Simulation summary

| Crystal | Symmetry | System | Method | Remark | Result |
|---|---|---|---|---|---|
| a-In–Ga–Zn–O with cation ratio In:Ga:Zn = 2:1:1 | - | O atom (neighbours Ga at 1.83 Å (which has 4 O), Zn at 1.90 Å (4 O), In at 2.18 Å (3 O); 2.27 Å from the defect) at an O vacancy holding one H (charge -1; as H on metal; the missing O was bonded to 1 In and 2 Ga; nearest metals Ga at 1.9 Å, Ga at 2.0 Å, In at 2.3 Å, In at 3.0 Å and Zn at 3.5 Å) | r2SCAN ΔSCF | not checked against measurements; a learned potential made the glass; it may ionize in a larger cell; metals trap two of the electrons, and in HSE06 such forms are almost never as stable as charge +1; without the cell's charged background, about 0.2 eV higher per unit of positive charge | O 1s core-level shift (CLS) from the mean O binding energy in the pristine film -0.21 eV |
| monoclinic zirconia | - | pair made of interstitial oxygen and hafnium replacing zirconium, charge +2, atom: O with 2 O at 1.47 to 1.50 Å and 2 Zr at 2.29 to 2.60 Å, part of the defect | r2SCAN ΔSCF | such values missed their lab check; less sure, as charge may have moved towards the hole | O 1s core-level binding energy shift relative to the average over O sites in the perfect crystal 5.61 eV; final-state relaxation contribution to the O 1s BE shift from the perfect-lattice O site average -0.40 eV |
| non-crystalline Al₂O₃ layer over a non-crystalline In₃GaZn₂O₈ underlayer | - | O atom (bonded to 1 Al at 1.77 Å and 2 In at 2.07 to 2.15 Å; 2.5 Å from the defect's centre; 2.0 Å into the amorphous In3GaZn2O8 from the interface) at an O vacancy with added S (charge +4; 1.3 Å into the amorphous In3GaZn2O8 from the interface) in a stack | PBEsol ΔSCF on HSE06 geometries | atoms' shifts narrowly missed their lab check; one small model of the interface; includes a wider rearrangement of the stack; atoms move off their sites; the passivant doesn't stay bonded at the defect | O 1s chemical shift from the average binding energy in the bulk-like region of the amorphous In₃GaZn₂O₈ in the absence of the defect 1.06 eV; ΔE_init(O 1s) relative to the mean binding energy inside defect-free a-In₃GaZn₂O₈ 0.85 eV; total minus initial-state O 1s BE shift, both measured from the mean line inside the amorphous In₃GaZn₂O₈ with the defect absent 0.21 eV |
| SiO2 on Si(001) | - | O atom (bonded to 2 Si at 1.62 to 1.63 Å with an angle of 129°; 4.1 Å from the defect's centre; 2.1 Å into the amorphous SiO2 from the interface) at an O dangling bond (backed by one Si) with added CH3 (charge 0; 4.8 Å into the amorphous SiO2 from the interface) in a stack | PBEsol ΔSCF on HSE06 geometries | atoms' shifts narrowly missed their lab check; one small model of the interface | O 1s chemical shift relative to the same atom in the absence of the defect -0.32 eV; O 1s core-level shift in the initial-state approximation, with respect to the same atom in the absence of the defect -0.38 eV; final-state (screening) contribution to the O 1s binding energy shift relative to the same atom in the defect-free structure 0.06 eV |
| a-GaZnO (Ga:Zn = 2:1) | - | O atom (neighbours Ga at 1.88 Å (which has 4 O), Zn at 2.01 Å (4 O), Zn at 2.03 Å (4 O), Zn at 2.03 Å (4 O)), non-defective cell, melt-quench realization 4 | HSE06 ΔSCF on r2SCAN geometries | not checked against measurements; a learned potential made the glass | O 1s core-level shift (CLS) from the mean O binding energy in the pristine film 0.26 eV |
| beta-Ga2O3 | C2/m | In on Ga's site next to interstitial Ga, charge +3, on the Ga site with 4 O at 1.84 to 1.87 Å and the Ga site with 6 O at 1.94 to 2.07 Å, atom: O with 3 Ga at 1.90 to 2.06 Å and 1 In at 2.22 Å, 2.2 Å from the defect | r2SCAN ΔSCF | such values missed their lab check | O 1s binding energy shift with respect to the corresponding site in the pristine bulk 1.49 eV; O 1s core-level binding energy shift relative to the average over O sites in the perfect crystal 1.59 eV; initial-state O 1s binding-energy shift with respect to the corresponding site in the pristine crystal 1.50 eV; core-hole screening component of the oxygen 1s XPS chemical shift vs. the same crystallographic site in the defect-free crystal -0.01 eV |
| a-In–Ga–Zn–O with cation ratio In:Ga:Zn = 3:1:1 | - | O atom (neighbours Ga at 2.08 Å (which has 4 O), In at 2.09 Å (5 O), In at 2.19 Å (6 O), In at 2.31 Å (6 O); 2.68 Å from the defect) at an O vacancy holding one H (charge +1; as H on metal; the missing O was bonded to 2 In and 1 Ga; nearest metals Ga at 1.8 Å, In at 2.1 Å, In at 2.6 Å, In at 3.2 Å and In at 3.7 Å) | LAK ΔSCF on r2SCAN geometries | not checked against measurements; a learned potential made the glass; without the cell's charged background, about 0.2 eV higher per unit of positive charge | O 1s core-level shift (CLS) from the mean O binding energy in the pristine film 0.22 eV |
| amorphous In-Ga oxide (In:Ga = 1:2) | - | O atom (neighbours Ga at 1.88 Å (which has 4 O), Ga at 1.92 Å (3 O), Ga at 2.01 Å (5 O); 2.69 Å from the defect) at an O vacancy holding one H (charge -1; as H on metal; the missing O was bonded to 2 In and 1 Ga; nearest metals In at 1.9 Å, In at 1.9 Å, Ga at 1.9 Å, In at 3.3 Å and Ga at 3.5 Å) | r2SCAN ΔSCF | not checked against measurements; a learned potential made the glass; metals trap two of the electrons, and in HSE06 such forms are almost never as stable as charge +1; without the cell's charged background, about 0.2 eV higher per unit of positive charge | O 1s core-level shift (CLS) from the mean O binding energy in the pristine film 0.27 eV |
| amorphous In-Zn oxide (In:Zn = 1:2) | - | O atom (neighbours Zn at 1.94 Å (which has 4 O), In at 2.10 Å (5 O), Zn at 2.15 Å (4 O), Zn at 2.18 Å (5 O), Zn at 2.26 Å (5 O)), defect-free, quenched sample 5 | LAK ΔSCF on r2SCAN geometries | not checked against measurements; a learned potential made the glass | O 1s core-level shift (CLS) from the mean O binding energy in the pristine film 0.05 eV |
| monoclinic HfO₂(010) sandwiched between W(110) electrodes with 5.6 additional O atoms/nm² | - | O atom (bonded to 1 Hf at 2.06 Å and 3 W at 2.08 to 2.19 Å; 2.9 Å from the defect's centre; 1.3 Å outside the electrode's outer plane) at C on O's site (1.5 Å outside the electrode's outer plane) in a stack | PBEsol ΔSCF on r2SCAN geometries | atoms' shifts narrowly missed their lab check; one small model of the interface; the shift's zero is unsure by a few tenths of an eV | BE(O 1s) − mean BE(O 1s in defect-free monoclinic HfO₂(010), 3–5.5 Å from the metal) 0.53 eV; O 1s core-level shift in the initial-state approximation, referenced to the average over sites 3–5.5 Å from the metal in defect-free m-HfO₂(010) 1.21 eV; final-state (screening) component of the O 1s binding-energy shift with respect to the mean peak position 3–5.5 Å from the metal in monoclinic HfO₂(010) without the defect -0.68 eV |
| SiO₂ on Si₀.₇₅Ge₀.₂₅(001) biaxially strained to the Si lattice constant | - | O atom (bonded to 3 Si at 1.76 to 1.88 Å; 2.6 Å from the defect's centre; 1.6 Å into the Si0.75Ge0.25 from the interface) at interstitial H (charge +1; 0.4 Å into the amorphous SiO2 from the interface) in a stack | HSE06 ΔSCF | atoms' shifts narrowly missed their lab check; one small model of the interface; the alloy is an ordered stand-in; includes a wider rearrangement of the stack; includes this model's interface dipole | O 1s chemical shift from the average binding energy in the bulk-like region of the amorphous SiO₂ in the absence of the defect 0.55 eV |
| zinc-blende InP | F-43m | N on P's site next to O on P's site, charge -1, atom: O with 3 In at 2.16 to 2.19 Å, part of the defect | HSE06 ΔSCF on r2SCAN geometries | such values missed their lab check; one k-point can split like atoms by about 0.3 eV | O 1s BE shift referenced to the oxygen-on-phosphorus defect with charge +1 -1.39 eV |
| non-crystalline Al₂O₃ layer over a non-crystalline InGaZn₄O₇ underlayer | - | O atom (bonded to 3 Zn at 2.00 to 2.07 Å and 1 In at 2.17 Å; 6.0 Å from the defect's centre; 6.9 Å into the amorphous InGaZn4O7 from the interface) at N on O's site with added H (charge +3; spin moment 1 μB; 5.8 Å into the amorphous InGaZn4O7 from the interface) in a stack | HSE06 ΔSCF | atoms' shifts narrowly missed their lab check; one small model of the interface; the mean of any spin-split line; includes a wider rearrangement of the stack; atoms move off their sites | O 1s chemical shift from the average binding energy in the bulk-like region of the amorphous InGaZn₄O₇ in the absence of the defect 0.01 eV |
| a-In–Ga–Zn–O with cation ratio In:Ga:Zn = 1:4:1 | - | O atom (of a hydroxyl; neighbours Ga at 1.83 Å (which has 4 O), Zn at 2.01 Å (5 O); H at 1.008 Å; 1.01 Å from the defect) at interstitial H (charge +1; as a hydroxyl; nearest metals Ga at 2.3 Å, Ga at 2.4 Å, Zn at 2.5 Å, Zn at 2.6 Å and Ga at 3.1 Å) | LAK ΔSCF on r2SCAN geometries | a learned potential made the glass; without the cell's charged background, about 0.2 eV higher per unit of positive charge | O 1s core-level shift (CLS) from the mean O binding energy in the pristine film 1.57 eV |
| fluorinated monoclinic HfO₂(1̄11) surface (18.3 F/nm²) | - | O atom (bonded to Mo) of intact adsorbed MoOCl4, θ = 0.76 nm⁻² | r2SCAN ΔSCF on r2SCAN+rVV10 geometries | not checked against measurements; the surface is metastable, as it has a lower form | O 1s XPS chemical shift referenced to the O atom bonded to Mo in the free MoOCl₄ molecule -1.11 eV; initial-state contribution to the oxygen 1s chemical shift from oxygen bonded to molybdenum in MoOCl₄ vapour -0.22 eV; final-state contribution to the O 1s core-level shift relative to O bonded to Mo in gas-phase MoOCl₄ -0.89 eV |
| (2×1)-reconstructed Si₀.₅Ge₀.₅(100) with each dimer atom capped by a single Cl | - | O atom (in Cl2MoO2; bonded to Mo) of reacted MoO2Cl2 (turned into Cl3MoO2 (with Cl from the slab, on Si)), θ = 0.82 nm⁻² | r2SCAN ΔSCF on r2SCAN+rVV10 geometries | not checked against measurements; one random arrangement of the alloy; other products may be lower; less sure, as electrons probably drifted into a level that the hole pulls down | O 1s XPS chemical shift referenced to the O atom bonded to Mo in the free MoO₂Cl₂ molecule -1.53 eV; final-state contribution to the O 1s core-level shift relative to O bonded to Mo in gas-phase MoO₂Cl₂ -2.47 eV |
| hydroxylated wurtzite ZnO(0001), with 5.6 bridging OH per nm² | - | O atom (bonded to C, and to Zn of the surface; accepting an H bond from O) of intact adsorbed HCOOH, coverage 0.92 per nm² | HSE06 ΔSCF on r2SCAN+rVV10 geometries | not checked against measurements; the slab has an unscreened polarization field; at best metastable, as a reacted form is lower; a bond of the surface opens | O 1s XPS chemical shift referenced to the O atom bonded to C in the free HCOOH molecule -4.60 eV |
| La₂O₃(0001) (hexagonal phase, clean surface) | - | O atom (bonded to Mo, and to La of the surface; one of 2 alike) of intact adsorbed MoO2Cl2, θ = 0.83 nm⁻² | r2SCAN ΔSCF on r2SCAN+rVV10 geometries | not checked against measurements; a little less sure, as it converged slowly | O 1s XPS chemical shift referenced to the O atom bonded to Mo in the free MoO₂Cl₂ molecule -2.96 eV; final-state contribution to the O 1s core-level shift relative to O bonded to Mo in gas-phase MoO₂Cl₂ -1.46 eV |
| HfO₂/SiO₂ bilayer on (001) silicon | - | O atom (bonded to 3 Hf at 2.04 to 2.18 Å; 2.2 Å from the defect's centre; 2.9 Å into the amorphous HfO2 from the SiO2/HfO2 interface nearest the channel's upper face) at an O vacancy (charge +2; 1.1 Å into the amorphous HfO2 from the SiO2/HfO2 interface nearest the channel's upper face) in a stack | HSE06 ΔSCF | atoms' shifts narrowly missed their lab check; one small model of the interface; includes a wider rearrangement of the stack; a final state kept from drawing electrons into an empty level; includes this model's interface dipole | O 1s core-level shift (CLS) referenced to the mean binding energy within the a-SiO₂ on the channel's upper side in the absence of the defect -0.76 eV |
| amorphous HfO₂/monolayer MoS₂ stack | - | O atom (bonded to 4 Hf at 2.09 to 2.39 Å; 4.6 Å from the defect's centre; 5.1 Å into the amorphous HfO2 from the other interface) at an O vacancy (charge +2; 4.2 Å into the amorphous HfO2 from the interface) in a stack | HSE06 ΔSCF on HSE06+D3(BJ) geometries | atoms' shifts narrowly missed their lab check; one small model of the interface | O 1s chemical shift relative to the same atom in the absence of the defect 0.53 eV |
| amorphous In-Zn oxide (In:Zn = 1:1) | - | O atom (neighbours Zn at 1.94 Å (which has 4 O), In at 2.13 Å (5 O), In at 2.24 Å (5 O), In at 2.24 Å (6 O)), defect-free, quenched sample 6 | HSE06 ΔSCF on r2SCAN geometries | not checked against measurements; a learned potential made the glass | O 1s core-level shift (CLS) from the mean O binding energy in the pristine film 0.38 eV |
| amorphous In-Ga-Zn oxide (In:Ga:Zn = 2:3:1) | - | O atom (of a hydroxyl; neighbours Ga at 1.90 Å (which has 5 O), In at 2.09 Å (6 O); H at 0.983 Å; 0.98 Å from the defect) at interstitial H (charge +1; as a hydroxyl; nearest metals Ga at 2.5 Å, Ga at 2.6 Å, Ga at 2.6 Å, Zn at 2.7 Å and In at 2.8 Å) | r2SCAN ΔSCF | a learned potential made the glass; without the cell's charged background, about 0.2 eV higher per unit of positive charge | O 1s core-level shift (CLS) from the mean O binding energy in the pristine film 0.88 eV |
| HfSiO4 | I41/amd | vacancy of O next to interstitial H, charge +1, atom: O with 1 Si at 1.61 Å and 2 Hf at 2.19 to 2.23 Å, 2.4 Å from the defect | PBEsol ΔSCF on r2SCAN geometries | such values missed their lab check; the H fills the vacancy | ΔEB(O 1s) relative to the perfect crystal 0.59 eV |
| Al₂O₃ film on a cation-terminated (001) In₀.₅Ga₀.₅As substrate | - | O atom (bonded to 1 Al at 1.81 Å, 1 Ga at 1.97 Å and 1 In at 2.15 Å; 5.0 Å from the defect's centre; 0.2 Å into the amorphous Al2O3 from the interface) at an O vacancy (charge +2; at the interface) in a stack | PBEsol ΔSCF on HSE06 geometries | atoms' shifts narrowly missed their lab check; one small model of the interface; the alloy is an ordered stand-in; not converged with the cell's size | O 1s chemical shift from the average binding energy in the bulk-like region of the amorphous Al₂O₃ in the absence of the defect -0.36 eV; ΔE_init(O 1s) relative to the mean binding energy inside defect-free a-Al₂O₃ 1.10 eV |